DFT results

crystal & system & functional & remark & IR intensity per cell with the field normal to the surface [km/mol] \\
\hline
amorphous SiO2 surface carrying 4.1 × 10¹⁴ OH/cm² & band of the Si-O stretch of OH bonded to Si (mixed with the motion of the slab's own bonds; the lower in wavenumber of 2 such; 4 modes per cell) at the reacting site before the step O-H* + Si(nPr)(OMe)3 → O-Si(OMe)3* + C3H8, 1.5 nm² surface cell & rev-vdW-DF2 & not checked against measurements; one small patch, and a learned potential made the glass & 250 \\